First-principles data

- Fe2PtPd(110) surface (Pmmm), thickness t = 8.7 Å: GGA-PBEsol net magnetic moment μ 1.69 μB/atom
- In2AlNSb2 (P3m1): GGA-PBEsol lattice parameter a 4.133 Å, c-axis lattice parameter 10.38 Å
- bcc molybdenum(110) surface, thickness t = 17.6 Å: GGA-PBE DOS within ~0.2 eV of EF 0.754 states/eV per atom
- HfZrTiSnS8, sheet: GLLB-SC conduction-band effective mass 0.44 mₑ
- ScBi2FeO6 (R3), neutral vacancy on the bismuth sublattice (site 1 of 2), simulation box of 30 atoms: GGA-PBE total spin magnetic moment of the cell 11.99 Bohr magnetons, maximum atom-resolved spin moment 3.893 Bohr magnetons
- LaCuOS (P4/nmm), Se substituting for S, 1 in 8: GGA-PBEsol lattice parameter a 3.948 Å, c-axis lattice parameter 8.408 Å, ⟨d⟩ from the doped site to its 4 NNs 2.503 Å, change in cell volume per atom 0.959 %
- GeSn2N4 (P21/m): GGA-PBEsol calculated electronic band gap 0.56 eV
- Cd2Zn3S3Se2 (R3m): PET-OMat-S (machine-learned potential) lowest optical-branch frequency at the BZ center (negative for an imaginary mode) 32.24 cm^-1
- In3GaN4 (P-43m): PBE0 (remark: doubtful: it includes the strain energy of another functional's geometry) formation energy referenced to the F-43m phases of InN and GaN 33.69 meV per atom
- InGaP2(100) surface (Pmn21), thickness t = 8.0 Å: HSE06@PBE CBM depth below vacuum 3.75 eV
- AuCuSn2, (010) film, film thickness ca. 11 Å, {0001} surface in the underlying hexagonal setting, In substitution at the outermost Sn positions: GGA-PBE average nearest-neighbour interatomic distance 2.672 Å, z_max − z_min of the atomic positions 10.12 Å, separation between a replacement atom and the closest atom in the rest of the thin film 2.714 Å
- CsCl-type ruthenium aluminide(110) surface, thickness t = 10.6 Å: revPBE vacuum work function 4.70 eV
- Si3C2Ge (I-4m2): GGA-PBEsol DOS within ~0.2 eV of EF 0.197 states/eV per atom
- WRuO4(100) surface (P-421m), thickness t = 7.1 Å: GGA-PBE ionization energy 5.70 eV
- zinc-blende SiGe: GGA-PBEsol bulk modulus B 81 GPa
- C54 TiGe2 (Fddd), (010) surface, 10.7 Å film: r2SCAN+rVV10 vacuum work function 4.73 eV
- TiMoGe2Si2 (C2): r2SCAN+rVV10 DOS within ~0.4 eV of EF 0.361 states/eV per atom
- WMoO6 (Pmc21): rVV10 lowest optical-branch frequency at the BZ center (negative for an imaginary mode) 42.65 cm^-1
- Li2CdSnS4 (Pmn21), arsenic-for-sulfur substitution (site 2 of 3), 1 in every 16 substituted: PBEsol+D3 calculated electronic gap between occupied and empty levels 0.596 eV
- Al2Ga4As3I3 (Cm): rVV10 cell volume per atom 29.3 Å^3/atom
- PbSi5C6(10-10) surface (P31m), thickness t = 4.8 Å: GGA-PBE average nearest-neighbour interatomic distance 1.838 Å, geometric slab thickness excluding atomic radii 3.746 Å, minimum interatomic distance 1.764 Å
- Sn2GeSi (P3m1): GGA-PBEsol (remark: without LO-TO splitting) highest-frequency Γ mode without LO–TO splitting 324 cm^-1
- Ir3RhAs4I4, sheet: LDA (remark: doubtful) vacuum work function 4.78 eV
- Pb6SSe2Te3(010) surface (C2/m), thickness t = 6.6 Å: GGA-PBEsol vacuum work function 4.43 eV